DFT results

According to DFT (PBE), HfGeO4 in #141 has a mass density of 7.30 g/cm^3, an E_compound − E_competing phases of -7 meV atom⁻¹ and an atomisation energy per atom of 6.31 eV/atom. At the DFT (r2SCAN) level, Cr2H11N5 in #1 shows a mass density of 1.95 g/cm^3, an E_compound − E_competing phases of 11 meV atom⁻¹ and an atomisation energy per atom of 3.55 eV/atom. According to DFT (r2SCAN), Ni3Co3Hf2Si4 in #191 has a mass density of 9.07 g/cm^3, an E_compound − E_competing phases of 83 meV atom⁻¹, an atomisation energy per atom of 5.57 eV/atom and an electronic density of states at the Fermi level N(E_F) of 0.67 per eV per atom. According to DFT (r2SCAN), Li4B3N3Se2 in #155 has a mass density of 2.60 g/cm^3, an E_compound − E_competing phases of 46 meV atom⁻¹ and an atomisation energy per atom of 5.05 eV/atom. According to DFT (r2SCAN), OsV2B2 in #127 has a mass density of 10.40 g/cm^3, an atomisation energy per atom of 6.65 eV/atom and an electronic density of states at the Fermi level N(E_F) of 0.64 per eV per atom. At the DFT (r2SCAN) level, In4IrSr in #51 shows a mass density of 8.44 g/cm^3, an E_compound − E_competing phases of -23 meV atom⁻¹, an atomisation energy per atom of 3.57 eV/atom and an electronic density of states at the Fermi level N(E_F) of 0.23 per eV per atom. At the r2SCAN+rVV10 level, BeHg3Te2Cl4 in #156 shows a mass density of 5.56 g/cm^3, an E_compound − E_competing phases of 27 meV atom⁻¹ and an atomisation energy per atom of 2.51 eV/atom. At the r2SCAN+rVV10 level, Li4Yb3SnBi2 in I4mm shows a mass density of 7.57 g/cm^3, an E_compound − E_competing phases of 62 meV atom⁻¹, an atomisation energy per atom of 2.87 eV/atom and an electronic density of states at the Fermi level N(E_F) of 0.29 per eV per atom.